Task: estimate the HISS result for the (001) surface of intermetallic Sr$_{3}$MgIn in Cmcm (t$_{film}$ = 11.5 Å) (remark: doubtful: it includes the strain energy of another functional's geometry).
Answer: γ$_{surf}$ 0.48 J m-2

Q: What does r2SCAN give for Ge$_{2}$Si in C2?
A: The mean atomic volume is 20.0 Å^3/atom.

Task: estimate the rVV10 result for a Se substitutional on Cl (Se$_{Cl}$) in Y$_{2}$H$_{2}$ClI$_{3}$ in P3m1 (1/4 substitution).
Answer: ΔE$_{sub}$ 2.87 eV

Task: estimate the HSE06 result for the (001) surface of CsKO (cesium potassium oxide) in C2/m (t$_{film}$ = 13.5 Å).
Answer: ionisation energy 2.42 eV

Q: What does mBEEF give for AuI in C2/m?
A: The theoretical largest spacing between adjacent energy levels near the Fermi level is 1.218 eV and the theoretical electronic gap between occupied and empty levels is 1.218 eV.

Q: What does PBEsol give for the (010) surface of In3BAs2Sb2 in Cm (8.4 Å film)?
A: The E$_{vac}$ − E$_{CBM}$ is 4.07 eV.

Q: What does HSE06 give for the (11-20) surface of InNiO$_{3}$ (indium nickel oxide) in R3c (t$_{film}$ = 10.4 Å)?
A: The ionisation energy is 7.02 eV.

Task: estimate the r2SCANh result for a Ge substitutional on P (Ge$_{P}$) (next to 8 K and 3 Rb) in ordered Rb$_{0.5}$K$_{2.5}$P in P3m1 (1/6 substitution) (remark: doubtful).
Answer: theoretical largest spacing between adjacent energy levels near the Fermi level 0.202 eV and theoretical electronic gap between occupied and empty levels 0.202 eV

Q: What does HSE06 give for intermetallic VSn$_{2}$ in P6$_{4}$22 (remark: doubtful: it includes the strain energy of another functional's geometry)?
A: The E$_{form}$ is 0.09 eV atom⁻¹.

Task: estimate the PBEsol result for a (11-20) film of LaCrAs$_{2}$ (lanthanum chromium arsenide) (ca. 8 Å thick, in the ordered crystal's own setting, outermost La sites occupied by Y).
Answer: workfunction 3.85 eV

Task: estimate the PET-OMat-S (machine-learned potential) result for a neutral B interstitial (B$_{i}$) in intermetallic Sc$_{5}$RuNi$_{2}$ in I4/mcm (32-atom supercell, elemental reference states).
Answer: formation energy E$_{f}$ 0.11 eV

Q: What does r2SCAN give for intermetallic Au$_{3}$Cu$_{2}$ in C2/m?
A: The E$_{form}$ is -0.03 eV atom⁻¹.

Task: estimate the PBEsol result for CuSbS2 in C2/c.
Answer: shortest interatomic distance d$_{min}$ 2.263 Å

Q: What does r2SCAN+rVV10 give for a neutral Ge monovacancy (V$_{Ge}$) (site 3 of 3) in Ti$_{5}$Pt$_{3}$Ni$_{2}$Ge$_{5}$ (titanium platinum nickel germanide) in C2 (30 atoms/cell)?
A: The total magnetic moment per cell is 2 Bohr magnetons and the largest single-site spin moment (m$_{max}$) is 0.382 Bohr magnetons.

Q: What does SevenNet-0 (machine-learned potential) give for the (010) surface of Y2RhSn in P21/m (7.7 Å film)?
A: The γ$_{surf}$ is 1.03 J m-2.

Q: What does PBEsol give for a neutral Ir-on-Pt antisite (site 2 of 2) in La8IrPt5 in I-4 (28-atom cell, from the pure elements)?
A: The formation energy E$_{f}$ is 0.71 eV.

Task: estimate the HSE06 result for the (11-20) surface of RhAl$_{3}$S$_{6}$ (rhodium aluminum sulfide) in R-3 (t$_{film}$ = 6.0 Å).
Answer: mean nearest-neighbour distance 2.266 Å, distance between the top and bottom atomic planes of the slab 5.495 Å and shortest interatomic distance d$_{min}$ 2.191 Å

Q: What does HSE06 give for the (100) surface of mercury sulfide (HgS) in Pmn2$_{1}$ (t$_{film}$ = 3.8 Å)?
A: The E$_{vac}$ − E$_{CBM}$ is 4.00 eV.

Task: estimate the rMS-RPBEl result for Y2Sc4As3Te3 in P-1 (remark: doubtful: it includes the strain energy of another functional's geometry).
Answer: enthalpy of mixing ΔH$_{mix}$ from the R-3m end members Sc$_{2}$AsTe and Y$_{2}$AsTe 11.74 meV/atom

Task: estimate the HISS result for the (010) surface of intermetallic Y$_{2}$Rh$_{2}$Zn in Immm (t$_{film}$ = 11.6 Å) (remark: doubtful: it includes the strain energy of another functional's geometry).
Answer: γ$_{surf}$ 1.47 J m-2

Task: estimate the HSE06 result for a sheet of Ni5SnSe2 in I4/mmm (2 layers).
Answer: theoretical E$_{g}$ 0.00 eV

Task: estimate the r2SCAN result for a neutral H interstitial (H$_{i}$) in intermetallic La$_{7}$Ir$_{3}$ in P6$_{3}$mc (supercell of 40 atoms, under lanthanum-rich conditions).
Answer: formation energy E$_{f}$ -0.90 eV

Q: What does r2SCAN+SOC give for a neutral Si monovacancy (V$_{Si}$) (site 2 of 2) in ordered TiMo$_{4}$Ge$_{1.5}$Si$_{1.5}$ in P1 (32-atom supercell, elemental reference states) (remark: doubtful: it includes the strain energy of another functional's geometry)?
A: The formation energy E$_{f}$ is 3.21 eV.

Task: estimate the PET-OMat-S (machine-learned potential) result for intermetallic Hf$_{2}$Ni$_{4}$ZnAl in P-3m1.
Answer: elastic modulus C$_{44}$ 58.54 GPa, ν$_{H}$ 0.325, aggregate compressional wave velocity V$_{P}$ 4.886 km/s, speed of sound (shear waves, polycrystal) 2.490 km/s and Debye temperature from elastic constants 341.9 K